Calculated properties

Q: What does rSCAN give for Hf2SnBaO6 (Pmm2) (remark: doubtful: it includes the strain energy of another functional's geometry)?
A: The formation energy is -3.1 eV atom⁻¹.

Q: What does PBE give for a sheet of cadmium iodide (CdI2)?
A: The formation energy is -0.7 eV atom⁻¹.

Task: estimate the PBE+rVV10L result for NbTaN2 (P-6) (remark: doubtful: it includes the strain energy of another functional's geometry).
Answer: formation energy -1.2 eV atom⁻¹

Task: estimate the PBE result for InAg2 (P63/mmc).
Answer: formation energy 0.0 eV atom⁻¹

Task: estimate the PET-MAD-S 1.6 (machine-learned potential) result for NbTi2HfN4 (P2/m).
Answer: formation energy -1.8 eV atom⁻¹

Task: estimate the PBEsol result for SiGe5N8 (Pm) (remark: doubtful).
Answer: formation energy -0.3 eV atom⁻¹

In the lab, WN (P-6m2) shows a formation enthalpy of -24.5 kJ/mol (δ, WC-type, 298 K).
Task: estimate the PBE result for δ-WN (P-6m2).
Answer: formation energy -0.3 eV atom⁻¹

Task: estimate the r2SCAN result for BaCaSn2O6 (P4/mmm).
Answer: formation energy -2.4 eV atom⁻¹

Q: What does LDA give for Ga3AlCdMgSe8 (R3m)?
A: The formation energy is -0.6 eV atom⁻¹.

Q: What does rSCAN give for SnSrTe3 (P63/mmc) (remark: doubtful: it includes the strain energy of another functional's geometry)?
A: The formation energy is -0.6 eV atom⁻¹.

Q: What does PBE+U give for ZnV3YO8 (Cc)?
A: The formation energy is -2.7 eV atom⁻¹.

Task: estimate the PBE result for Mn17La2C2 (C2/m).
Answer: formation energy 0.0 eV atom⁻¹

Task: estimate the r2SCAN result for W2ZnMgO8 (P2) (remark: doubtful: it includes the strain energy of another functional's geometry).
Answer: formation energy -2.4 eV atom⁻¹

Q: What does PBE give for TlRbTe2 (P63/mmc) (remark: doubtful: it includes the strain energy of another functional's geometry)?
A: The formation energy is -0.4 eV atom⁻¹.

Q: What does PBE+U give for Co7LaO12 (Im-3)?
A: The formation energy is -1.6 eV atom⁻¹.

Q: What does vdW-DF-cx give for AgPtMo2 (Pmm2) (remark: doubtful: it includes the strain energy of another functional's geometry)?
A: The formation energy is 0.1 eV atom⁻¹.

Task: estimate the PBEsol result for Sn3Pb2CaO9 (P4mm).
Answer: formation energy -1.7 eV atom⁻¹

Q: What does PBE give for Al10Fe2Lu (Cmcm)?
A: The formation energy is -0.3 eV atom⁻¹.

Q: What does SevenNet-0 (machine-learned potential) give for InGaAlP3 (P3m1) (started as P3m1 (form 2))?
A: The formation energy is -0.4 eV atom⁻¹.

When Fe4N (Pm-3m) is measured, the formation enthalpy is -2.55 kcal/mol (298 K).
Q: What does BLYP give for roaldite (tetrairon nitride)?
A: The formation energy is 0.0 eV atom⁻¹.

Q: What does MACE-MPA-0+D3(BJ) (machine-learned potential) give for beta-GaAlO3?
A: The formation energy is -2.7 eV atom⁻¹.

Task: estimate the PBE result for KRhIn (F-43m).
Answer: formation energy 0.4 eV atom⁻¹

Experimentally, GeSb2Te4 (layered tetradymite-like, R-3m) has a formation enthalpy of -79.14 kJ/mol (298 K, silver-saturated, extrapolated from 455-505 K, EMF of galvanic cells).
Q: What does LAK give for GeSb2Te4 (R3m) (remark: doubtful: it includes the strain energy of another functional's geometry)?
A: The formation energy is 0.0 eV atom⁻¹.

Experiment gives Sb2O4 (orthorhombic, Pna21) a formation enthalpy of -908 kJ/mol, or -1.57 eV/atom.
Q: What does PBE give for antimony tetroxide (SbO2) (I41/amd)?
A: The formation energy is -0.9 eV atom⁻¹.

Task: estimate the WC result for LaTi2BiO6 (Cm) (remark: doubtful: it includes the strain energy of another functional's geometry).
Answer: formation energy -2.7 eV atom⁻¹

Task: estimate the revPBE result for Co3HfP2 (P6/mmm).
Answer: formation energy -0.6 eV atom⁻¹

Task: estimate the PET-MAD-S 1.6 (machine-learned potential) result for Sn4Cu (Ccce) (remark: doubtful: it relaxed to a cell whose proportions differ from the given one's by over 8%).
Answer: formation energy 0.1 eV atom⁻¹

Task: estimate the r2SCAN result for AgK5Se3 (P-62m).
Answer: formation energy -1.0 eV atom⁻¹

Q: What does RPBE give for Ni3Ir2RuSi3 (Amm2) (remark: doubtful: it includes the strain energy of another functional's geometry)?
A: The formation energy is -0.5 eV atom⁻¹.

Task: estimate the PBE result for Bi2GaAl (P3m1).
Answer: formation energy 0.1 eV atom⁻¹

Task: estimate the rev-vdW-DF2 result for MoWTe4 (P-3m1).
Answer: formation energy -0.2 eV atom⁻¹

Q: What does PBE+D3 give for GaInS2 (P-6m2)?
A: The formation energy is -0.7 eV atom⁻¹.